{"formula": "Fe5B6", "sg": "Cmmm", "case": "(101) surface", "xc": "r²SCAN", "workfunction [eV]": 5.05}
{"formula": "Mo2C", "sg": "Pbcn", "case": "(111) surface", "experimental value": "Mo2C (phase not stated): work function 4.74 eV", "xc": "r²SCAN", "workfunction [eV]": 3.90}
{"formula": "TiFe", "sg": "Pm-3m", "case": "(210) surface, no spin", "xc": "r²SCAN", "γ_surf [J m-2]": 3.21}
{"formula": "chalcopyrite CuGaS2", "sg": "I-42d", "xc": "derived from AMSET without the carriers' screening of phonons (r2SCAN's bands fitted to HSE06's, with spin-orbit coupling), and from the phonons' Boltzmann equation (r2SCAN)", "n-type zT_max at 600 K with κ_lat extrapolated from 300 K": 0.069}
{"formula": "Li2HgBi", "sg": "Fm-3m", "xc": "r2SCAN+rVV10", "current spin polarisation (positive for majority spin) [%]": 0.00, "√⟨v_F²⟩ [10⁵ m/s]": 12.39, "minimum plasma frequency over all directions [eV]": 6.67, "bulk resistivity times mean free path, ρ_0λ [10⁻¹⁶ Ω m²]": 13.9, "minimum ρλ over the transport axes [10⁻¹⁶ Ω m²]": 13.9, "resistivity × electron MFP, worst axis [10⁻¹⁶ Ω m²]": 13.9}
{"formula": "CrGeO4", "sg": "I41md", "case": "temperature: 900", "xc": "Boltzmann equation in r2SCAN", "remark": "without scattering by electrons or spins", "r2SCAN BTE lattice thermal conductivity at 900 K, averaged over x, y and z [W m⁻¹ K⁻¹]": 7.89, "κ_lat along the lowest-conductivity axis (T = 900 K, BTE, r²SCAN) [W m⁻¹ K⁻¹]": 7.20, "lattice thermal conductivity anisotropy ratio κ_max/κ_min at 900 K (BTE, r2SCAN)": 1.28}
{"formula": "BaZnIn", "sg": "C2/m", "xc": "r2SCAN, with independent particles", "extinction coefficient k of the film at 193 nm": 1.55, "film refractive index at 193 nm": 0.66}
{"formula": "chalcopyrite MgSiP2", "sg": "I-42d", "xc": "the Bethe-Salpeter equation for an X-ray absorption spectrum (on r2SCAN's bands)", "X-ray absorption cross section at the first maximum of the phosphorus K edge from the Bethe–Salpeter equation [Mb]": 0.23}
{"formula": "CuRh2Te4", "sg": "C2/m, monoclinic", "xc": "r²SCAN", "magnetic moment [μ_B/atom]": 0.00}
{"formula": "AgZnInTe3", "sg": "I-42d, tetragonal", "xc": "HSE", "formation energy from the elements [eV atom⁻¹]": -0.47}
{"formula": "SrCaTi2O6", "sg": "Cmcm, orthorhombic", "xc": "HSE", "calculated smallest direct gap [eV]": 3.61, "calculated density [g/cm³]": 4.63, "formation energy with respect to competing phases [meV atom⁻¹]": 14}
{"formula": "Hg3ZnS4", "sg": "P-43m, cubic", "xc": "r2SCAN+rVV10", "magnetic moment [μ_B/atom]": 0.00}
{"formula": "Hf3BN2", "sg": "Immm, orthorhombic", "xc": "r²SCAN", "magnetic moment [μ_B/atom]": 0.00}
{"formula": "La2Si3O9", "sg": "P-1", "case": "element: O, site: O2", "xc": "the Bethe-Salpeter equation for an X-ray absorption spectrum (on r2SCAN's bands)", "remark": "at one of O's 9 sites", "X-ray absorption cross section at the first maximum of the oxygen K edge from the Bethe–Salpeter equation [Mb]": 1.48}
{"formula": "BaMgBi2", "sg": "I4/mmm, tetragonal", "xc": "r2SCAN+rVV10", "calculated band gap E_g [eV]": 0.00}
{"formula": "Cu2CoSiO5", "sg": "C2/m, monoclinic", "xc": "r2SCAN+U", "magnetic moment [μ_B/atom]": 0.00}